Calculated properties

With HSE06-D3(BJ)//r2SCAN+rVV10 with a ωB97M-V cluster correction, we obtain for the etch step Cl(g) → Cl (on its neighbour Si), with the surface's C-Si (the named bond) parted (the first reaction of Cl• near the C-Si dimer bond of (*Si)2(*SiCl)CCl; C in place of the reacting Si atom) on Si(100) 2×1 with both atoms of every dimer bearing one Cl (surface unit cell of 1.18 nm²) (remark: r2SCAN+rVV10 missed its lab check on barriers; another bond may react more easily; its electronic state is in doubt; semilocal DFT tends to lower or remove radicals' barriers; the etchant has already bound at the start; the saddle covers only part of the step; the saddle may be that of another motion) a reverse reaction barrier of 2.08 eV. Calculations on CHC adsorbed on Rh(111) precovered with 4.0 C per nm² (1.01 nm² cell) with rev-vdW-DF2 (remark: this method missed its lab check on clean surfaces) yield a formation energy relative to CH4(g) and H2(g) of 2.96 eV and an adsorption energy penalty vs. the clean surface (positive = weaker binding) of 0.52 eV. Calculations on CH3OH(a) → CH3(a) + OH(a) on Mo(110) precovered with 1.8 × 10¹⁴ CH2CHCHCH2/cm² (1.12 nm² surface supercell) with r2SCAN+rVV10//rev-vdW-DF2 (remark: the same calculation in rev-vdW-DF2 missed its lab check on clean surfaces' barriers; the layer has a lower arrangement that the search missed; any barrier to entering the layer is left out) yield an apparent activation barrier, referenced to the gas-phase reactant of 0.15 eV. Calculations on a SrZrO3–BaZrO3 perovskite superlattice with (111) orientation (period of 2 + 2 cation planes, relaxed to zero stress, P-1, pseudocubic frame with a ≤ b ≤ c, mechanically clamped single-domain response at 0 K) with r2SCAN+rVV10 with PBEsol's Born charges and ε∞ (remark: not checked against measurements) yield a smallest eigenvalue of the static dielectric tensor of 33.5, an intermediate principal static relative permittivity of 37.2 and a largest principal component of the total (electronic + ionic) static dielectric tensor of 60.2. Calculations on Os migration by the vacancy mechanism in NbAl3 in I4/mmm (on Al's site, paired with a vacancy of Al, rich limits set by the pure elements or spontaneous vacancies, ignoring other compounds) with PBEsol on r2SCAN geometries (remark: the same calculation in r2SCAN missed its lab check; diffusion in real samples may be far faster) yield a Nb-rich activation energy for diffusion via equilibrium vacancies of 2.87 eV and an Al-rich activation energy for diffusion via equilibrium vacancies of 3.44 eV. Calculations on a Ga atom (bonded to 5 O; 3.74 Å from the defect) at interstitial H (charge +1; as a hydroxyl; nearest metals Ga at 2.4 Å, Ga at 2.5 Å, Ga at 2.7 Å, Ga at 2.7 Å and In at 3.5 Å) in a-In-Ga-O (cation ratio In:Ga = 1:5) with r2SCAN (remark: not checked against measurements; a learned potential made the glass; includes a lasting rearrangement of the glass; without the cell's charged background, about 0.2 eV higher per unit of positive charge; with the core hole its sign may differ) yield a Ga 1s XPS binding energy shift (initial-state approximation) referenced to the mean of all Ga sites in the defect-free film of -0.21 eV and a change in the atom's initial-state Ga 1s binding energy on introducing the defect of -0.10 eV. Calculations on tetragonal IrO2 in P4_2/mnm, no. 136 (rutile-type, [001] shear of (110) planes, otherwise stress-free) with PBEsol (remark: past the first instability in r2SCAN) yield a Cauchy shear stress at 31.5% shear strain of 30.7 GPa, a Cauchy shear stress at 33.2% shear strain of 30.7 GPa and a Cauchy shear stress at 35% shear strain of 29.1 GPa. Calculations on a ferroelectric o-phase (Pca21) Hf0.5Zr0.5O2 (001) layer between two grounded Pt (111) contacts (tFE = 8 cation layers, ordered alloy, Pt (FCC) strained to match the FE, single domain, abrupt metal/FE interfaces, P = 0 for cubic fluorite) with PBEsol in Quantum ESPRESSO on r2SCAN+rVV10 geometries (remark: the same calculation in HSE06 missed its lab check; the electrode is strained by up to 5.7%; an electrode reconstructed) yield a hole barrier Φh at the interface with positive bound polarization charge of 1.27 eV. With r2SCAN+rVV10 with HSE06 band edges, we obtain for the P interstitial (P_i) in galena (PbS) (remark: a lower state may be missing; such peaks were too low in GaN; this method missed its lab check on levels) an emission peak energy for radiative electron capture in charge state 0 of 0.28 eV. With r2SCAN+rVV10, we obtain for a B atom (bonded to 3 F, and to O of the surface) of intact adsorbed BF3 on bare monoclinic HfO2(001) (coverage 0.95 per nm²) (remark: the surface is metastable, as it has a lower form; partly dissociated, with a bond stretched by over 18%; at best metastable, as a reacted form is lower; a bond of the surface opens) a length of the shortest boron–fluorine bond of 1.32 Å, a B-F bond length (max) of 1.57 Å, a B–O(surf) bond length of 1.40 Å and a height h above the top non-H atom of the adsorbate-free slab of 1.0 Å. Calculations on an O atom (bonded to 1 B at 1.37 Å and 1 Si at 1.66 Å with an angle of 144°; bonded to the added B; 5.4 Å into the amorphous Si4O5N2 from the interface) at a Si dangling bond (backed by two N and one O) with B in place of the Si (charge 0; 4.0 Å into the amorphous Si4O5N2 from the interface) in a stack of Si4O5N2 on Si(001) with PBEsol ΔSCF on HSE06 geometries (remark: atoms' shifts narrowly missed their lab check; one small model of the interface) yield a ΔBE (O 1s, same atom, with defect minus without) of 0.13 eV, an initial-state O 1s binding energy shift relative to the same atom in the defect-free structure of 0.03 eV and a final-state (screening) contribution to the O 1s binding energy shift relative to the same atom in the defect-free structure of 0.10 eV. Calculations on the intermediate in the aqueous cleavage of the Sc-N bond of ScCl2(H2O)-NHSc(OH)2(H2O) (a cluster model of ScN) by F⁻ (3 further explicit waters, etchant at 1 mol/L, a path on which the metal first binds the new group; at this point: with the bond whole and a new group other than water on the metal) with B3LYP-D4/C-PCM yield a Sc–N(leaving group) distance of 2.199 Å, an interatomic distance between Sc and F in the new bond of 1.943 Å and an angle of the new bond relative to the bond to the leaving group of 95 degrees. Calculations on subsurface Cl interstitial in Si/Ti-terminated C54-TiSi2(131) (cell axes ordered a < b < c, 1.4 Cl/nm², most stable subsurface site (2.15–4.3 Å)) with rev-vdW-DF2 (remark: a host atom moved far off its site; metastable, as a structure with a displaced host atom lies over 1 eV lower) yield a largest atomic displacement in the host lattice of 1.50 Å and a strain energy in the host matrix of 4.13 eV. Calculations on an O atom (bonded to 1 Ga and 2 Zn at 1.87 to 1.99 Å) in amorphous Ga-Zn oxide (Ga:Zn = 1:1) (defect-free, quenched sample 5) with r2SCAN (remark: such values missed their lab check; a learned potential made the glass) yield a NQCC C_Q for ¹⁷O of -4.35 MHz and an asymmetry parameter of the nuclear quadrupole interaction of 0.33. With HSE06, we obtain for the Fe interstitial (Fe_i) in zinc blende ZnTe (remark: a lower state may be missing; spin-orbit coupling matters here, and is left out; less sure for a partly filled d or f shell; a charge may not be stable; the guest may have taken a host atom's site; this method missed its lab check) a (+1/0) charge transition level above the VBM of 1.91 eV, a (+1/0) charge transition level below the CBM of 0.42 eV, a (0/−1) charge transition level above the VBM of 2.01 eV and a (0/−1) charge transition level below the CBM of 0.32 eV. With HSE06, we obtain for a vacant Ca site paired with a native F interstitial (Vac_Ca–F_i) in cubic CaF2 in Fm-3m, no. 225 (lowest-energy structure taken separately for each charge) (remark: not checked against measurements) a ΔE_form at ε_vol = -1.5% (hydrostatic), q = -1, EF at VBM of 123 meV, a ΔE_form at ε_vol = +1.5% (hydrostatic), q = -1, EF at VBM of -130 meV, a ΔEf at -2% biaxial strain in the (001) plane, lowest-energy defect orientation, q = -1, EF = E_VBM of 147 meV, a ΔEf at +2% biaxial strain in the (001) plane, lowest-energy defect orientation, q = -1, EF = E_VBM of -404 meV, a change in defect formation energy at -1% strain under uniaxial stress along [110] for charge state -1, most favorable orientation, Fermi level at the VBM of 10 meV and a change in defect formation energy at +1% strain under uniaxial stress along [110] for charge state -1, most favorable orientation, Fermi level at the VBM of -62 meV. Calculations on Se replacing O (Se_O) in orthorhombic MoO3 (Wyckoff position 4c, coordinated by 1 Mo at an average distance of 1.67 Å) with DD-RSH-CAM (remark: this charge state isn't settled) yield a nearest-neighbour Se–O distance, charge state +6 of 1.65 Å, an off-center displacement of Se (charge state +6) of 1.27 Å, a nearest-neighbour Se–O distance, charge state +3 of 1.75 Å, an off-center displacement of Se (charge state +3) of 0.73 Å, a nearest-neighbour Se–O distance, charge state +2 of 1.74 Å and an off-center displacement of Se (charge state +2) of 0.61 Å. With LDA, we obtain for La-P co-doped m-HfO2 (P21/c), 6.25 cat% La and 6.25 cat% P (unstressed, disorder represented by a single Hf28La2P2O64 quasirandom cell) (remark: not checked against measurements) a pseudocubic lattice parameter, shortest axis of 5.113 Å, an intermediate edge length of the pseudocubic cell of 5.130 Å and a longest pseudocubic lattice constant of 5.304 Å. With r2SCAN+rVV10, we obtain for a short-circuited metal-insulator-metal stack (metal: Mo(110), insulator: wurtzite Al0.75Y0.25N(0001)) (8 cation planes thick, ordered alloy with zigzag chains of the rarer cation, bcc Mo strained to fit the film, single domain, planes counted from the interface that the polarization points away from) (remark: not checked against measurements; the electrode is strained by up to 5.1%; an interface reacted) an out-of-plane polar shift between the cation and anion sublattices at cation layer 7 of 0.61 Å and an out-of-plane polar shift between the cation and anion sublattices at cation layer 8 of 0.44 Å. Calculations on Pca2_1 HfO2:Ca with 3.12% Ca on the cation sublattice and 1.56% compensating plus 3.12% uncompensated V_O on the O sublattice (fully relaxed, one Hf31CaO61 SQS, uniform shift-across (SA) switching path through Pbcm, O passing through the cation planes) with r2SCAN+rVV10 yield a mean displacement of the anion sublattice relative to the cation sublattice of 0.711 Å and an effective charge per anion over the polarization reversal path of -2.03 e. With a mean-field microkinetic model on optB88-vdW//rev-vdW-DF2 (worse than guessing on published processes), we obtain for thermal Ir ALD on Ir(211) (Ir(hfac)(CO)2/purge/NH3/purge) (doses: 10 Pa for 2 s then 100 Pa for 10 s, with 5 s purges, hfac: hexafluoroacetylacetonate) (remark: this model missed its lab check; every site acts as a step edge in the model; the precursor already loosens a ligand as it lands; the model has no sink for the precursor's carbon, so any that stays limits growth; no sign that the precursor is stable) an upper temperature limit of the ALD window (scanned from 50 to 400 °C) of 400 °C. Calculations on a shorted capacitor of polar (Pca21) Hf0.5Zr0.5O2 (001) between Ti-ended TiN(111) electrodes (8 cation planes thick, ordered alloy, at -1% biaxial strain, rock-salt TiN strained to fit the film, abrupt single-domain model, polarization counted from cubic fluorite) with PBEsol on r2SCAN+rVV10 geometries (remark: not checked against measurements) yield an E⊥ in the film (normal to the film plane, negative if opposing P) of 0.3 MV/cm. With rev-vdW-DF2, we obtain for SiHCl3 adsorbed on the PF3-precovered Si-terminated NiSi2(111) surface (1.7 PF3/nm²) (1.15 nm² surface supercell) (remark: this method missed its lab check on clean surfaces) an adsorption energy E_ads (negative = bound) of -0.44 eV and an adsorption energy penalty vs. the clean surface (positive = weaker binding) of -0.04 eV. Calculations on a polar o-phase (Pca21) Hf0.5Zr0.5O2 (111) layer between two grounded Ir (111) contacts (6 cation planes thick, ordered alloy, fcc Ir strained to fit the film, abrupt single-domain model, polarization counted from cubic fluorite, with 1/2 O removed and 1/2 F added for each outermost cation at its top interface, polarized away from the top interface, at the interface that the polarization points toward) with r2SCAN+rVV10 (remark: not checked against measurements) yield an interfacial separation (outermost film cations to first electrode plane) of 2.76 Å, an intralayer buckling of the electrode's 1st layer of 0.15 Å, a total Bader charge in the interface-side half of the electrode slab of -1.44 e/nm², an average atoms-in-molecules (AIM) charge q(O) of the film's outermost oxygen of -1.24 e and a maximum vertical offset Δz of the film's O from its outermost cations (positive toward the electrode) of 0.77 Å.